Simulation summary

| crystal | case | method | remark | computed bandgap energy (counting any defect levels) [eV] |
|---|---|---|---|---|
| HfO2:V,N (Pbcn, V cation fraction 12.5%, N anion fraction 6.25%) | zero stress, one Hf28V4O60N4 special quasirandom structure (SQS) | HSE06 on r2SCAN+rVV10 geometries | not checked against measurements | 3.68 |